Crystal, System, Method, Remark, Result
vitreous Si3N4, "reaction Si-N + NH3 → Si-NH2 + H-N of one molecule with one Si-N bond, at one 1.74 Å bond picked as typical, with the attacked Si bonded to 4 N, and the leaving N to 3 Si at angles of 109° and 130° to the bond, with the molecule beside it, before it reacts", r²SCAN+rVV10, a learned potential made the glass; other bonds change too, Bader charge of the attacked Si 3.09 e; Bader charge of the leaving N -2.29 e; Bader charge of the molecule's N -1.48 e; Bader charge of the transferred H 0.44 e
silicon-rich hydrogenated amorphous silicon nitride (SiN:H) with 13% H (modelled as Si52N56H16), "reaction Si-N + H2 → Si-H + H-N of one molecule with one Si-N bond, at one 1.79 Å bond picked for a low transition state, with the attacked Si bonded to 2 N and 2 Si, and the leaving N to 3 Si at angles of 112° and 115° to the bond, in the product", r²SCAN+rVV10, the glass is a bond-switching model; the attacked bond doesn't fully break, Bader charge of the attacked Si 1.82 e; Bader charge of the leaving N -2.00 e; Bader charge of the molecule's attacking H -0.63 e; Bader charge of the transferred H 0.44 e
porous OSG (SiCOH) network of composition Si27C18O45H54 with three Si atoms for every two methyl groups, "reaction Si-O + HF → Si-F + H-O of one molecule with one Si-O bond, at one 1.62 Å bond picked as typical, with the attacked Si bonded to 3 O and 1 C, and the leaving O to 2 Si at an angle of 141° to the bond, with the molecule beside it, before it reacts", r²SCAN+rVV10, the glass is a bond-switching model, Bader charge of the attacked Si 3.14 e; Bader charge of the leaving O -1.63 e; Bader charge of the molecule's F -0.80 e; Bader charge of the transferred H 0.76 e
"amorphous Si36N22C28H54 (SiCN:H, [H] = 39 at.%)", "reaction Si-N + H2 → Si-H + H-N of one molecule with one Si-N bond, at one 1.73 Å bond picked as typical, with the attacked Si bonded to 2 N and 2 C, and the leaving N to 1 H and 2 Si at angles of 121° and 123° to the bond, before the molecule comes", r²SCAN+rVV10, the glass is a bond-switching model, Bader charge of the attacked Si 2.97 e; Bader charge of the leaving N -1.98 e
vitreous SiO2, "reaction Si-O + H2O → Si-OH + H-O of one molecule with one Si-O bond, at one 1.61 Å bond picked for a low transition state, with the attacked Si bonded to 4 O, and the leaving O to 2 Si at an angle of 132° to the bond, in the product", r²SCAN+rVV10, a learned potential made the glass, Bader charge of the attacked Si 3.24 e; Bader charge of the leaving O -1.50 e; Bader charge of the molecule's O -1.46 e; Bader charge of the transferred H 0.68 e
methylated silica glass (SiCOH) with equal numbers of methyl groups and Si atoms (simulation cell Si22C22O33H66), "reaction Si-O + HF → Si-F + H-O of one molecule with one Si-O bond, at one 1.63 Å bond picked for a low transition state, with the attacked Si bonded to 3 O and 1 C, and the leaving O to 2 Si at an angle of 132° to the bond, at the transition state", r²SCAN+rVV10, the glass is a bond-switching model; the highest of 2 saddles; a higher saddle may lie on the way, Bader charge of the attacked Si 3.15 e; Bader charge of the leaving O -1.57 e; Bader charge of the molecule's F -0.82 e; Bader charge of the transferred H 0.69 e
amorphous hydrogenated silicon carbide (a-SiC:H) containing 42 at.% hydrogen (Si40C44H60 model), "reaction Si-H + H2 → Si-H + H2 of one molecule with one Si-H bond, at one 1.48 Å bond picked as typical, with the attacked Si bonded to H at 1.48, C at 1.85, C at 1.87 and C at 1.89 Å, and the leaving H to 1 Si, before the molecule comes", r²SCAN+rVV10, the glass is a bond-switching model, Bader charge of the attacked Si 2.75 e; Bader charge of the leaving H -0.66 e
Si44N62H26 model of a-SiN:H with 20% hydrogen content, "reaction Si-H + H2S → Si-SH + H2 of one molecule with one Si-H bond, at one 1.48 Å bond picked for a low product, with the attacked Si bonded to 1 H and 3 N, and the leaving H to 1 Si, before the molecule comes", r²SCAN+rVV10, the glass is a bond-switching model, Bader charge of the attacked Si 2.96 e; Bader charge of the leaving H -0.66 e
non-crystalline SiO2 with 1 mol of OH per 6 mol of Si (simulation cell Si36O75H6), "reaction Si-O + HCl → Si-Cl + H-O of one molecule with one Si-O bond, at one 1.59 Å bond picked as typical, with the attacked Si bonded to 4 O, and the leaving O to 2 Si at an angle of 172° to the bond, before the molecule comes", r²SCAN+rVV10, the glass is a bond-switching model, Bader charge of the attacked Si 3.27 e; Bader charge of the leaving O -1.64 e
organosilicate glass (SiCOH) with one methyl group to three Si (modelled as Si30C10O55H30), "reaction Si-O + HF → Si-F + H-O of one molecule with one Si-O bond, at one 1.62 Å bond picked as typical, with the attacked Si bonded to 4 O, and the leaving O to 2 Si at an angle of 132° to the bond, before the molecule comes", r²SCAN+rVV10, the glass is a bond-switching model, Bader charge of the attacked Si 3.27 e; Bader charge of the leaving O -1.63 e
Si40O40N18C10H14 model of amorphous SiOCN with 11 at.% hydrogen, "reaction Si-N + HCl → Si-Cl + H-N of one molecule with one Si-N bond, at one 1.75 Å bond picked for a low product, with the attacked Si bonded to 2 O and 2 N, and the leaving N to 3 Si at angles of 125° and 126° to the bond, with the molecule beside it, before it reacts", r²SCAN+rVV10, the glass is a bond-switching model, Bader charge of the attacked Si 3.18 e; Bader charge of the leaving N -2.29 e; Bader charge of the molecule's Cl -0.34 e; Bader charge of the transferred H 0.35 e
amorphous fluorinated silicon oxide (SiOF) with 7 at.% fluorine (simulation cell Si36F8O68), "reaction Si-F + H2O → Si-OH + HF of one molecule with one Si-F bond, at one 1.58 Å bond picked as typical, with the attacked Si bonded to F at 1.58, O at 1.60, O at 1.61 and O at 1.61 Å, and the leaving F to 1 Si, with the molecule beside it, before it reacts", r²SCAN+rVV10, the glass is a bond-switching model, Bader charge of the attacked Si 3.28 e; Bader charge of the leaving F -0.85 e; Bader charge of the molecule's O -1.27 e; Bader charge of the transferred H 0.62 e
carbon-bridged OSG (SiCOH) with bridging CH2:O = 1:3 (model Si32C16O48H32), "reaction Si-O + HBr → Si-Br + H-O of one molecule with one Si-O bond, at one 1.6 Å bond picked as typical, with the attacked Si bonded to 4 O, and the leaving O to 2 Si at an angle of 158° to the bond, with the molecule beside it, before it reacts", r²SCAN+rVV10, the glass is a bond-switching model, Bader charge of the attacked Si 3.27 e; Bader charge of the leaving O -1.64 e; Bader charge of the molecule's Br -0.15 e; Bader charge of the transferred H 0.17 e
amorphous Si2N2O, "reaction Si-N + H2O → Si-OH + H-N of one molecule with one Si-N bond, at one 1.75 Å bond picked as typical, with the attacked Si bonded to 1 O and 3 N, and the leaving N to 3 Si at angles of 87° and 134° to the bond, with the molecule beside it, before it reacts", r²SCAN+rVV10, a learned potential made the glass; other bonds change too, Bader charge of the attacked Si 3.13 e; Bader charge of the leaving N -2.26 e; Bader charge of the molecule's O -1.46 e; Bader charge of the transferred H 0.61 e